Calculated properties

compound	space group	method	result
tetragonal Re4Ga5Si3	P4mm	r2SCAN	D_calc 11.81 g/cm³; signed distance to the hull of all other phases (positive above) 59 meV/atom; cohesive energy 5.08 eV/atom; electronic density of states at the Fermi level N(E_F) 0.38 per eV per atom
monoclinic ordered PtI1.5Cl0.5	P21	r2SCAN	D_calc 6.75 g/cm³; signed distance to the hull of all other phases (positive above) 17 meV/atom; cohesive energy 3.02 eV/atom
orthorhombic AcGaSi	Cmcm	r2SCAN	net magnetization 0.00 Bohr magnetons per atom
Si: silicon with 3 N added, in charge state −1, structure c4b03f	-	PBEsol	E − E_start -0.45 eV